* B2 MnNi(111) surface: r2SCAN work function 4.01 eV
* blue gold (AuIn2), (111) face: r2SCAN work function 4.12 eV
* Sc3Fe7B2 in R-3m, (11-26) surface: r2SCAN work function 3.80 eV
* CaIr3B2 in P6/mmm, (21-31) surface: r2SCAN work function 4.06 eV
* ordered Hf0.5Ti0.5Ru(114) surface in P4/mmm, tetragonal: r2SCAN work function 3.57 eV
* Hf3Bi2Sb(010) surface in Cmcm, orthorhombic: r2SCAN+rVV10 work function 4.37 eV
* Hf2NbAl in Cmcm, (041) surface: r2SCAN work function 3.88 eV
* Li3SrPd in P21/m, (101) surface: r2SCAN work function 2.88 eV
* Zr2Zn in I4/mmm, (110) surface: r2SCAN work function 4.12 eV
* Ti2PdCu2(110) surface in Immm, orthorhombic: r2SCAN work function 4.20 eV
* Mg4Rh3Au(01-15) surface in R-3m, rhombohedral: r2SCAN work function 4.11 eV
* Co2AlGe in Fm-3m, (331) surface: r2SCAN work function 4.46 eV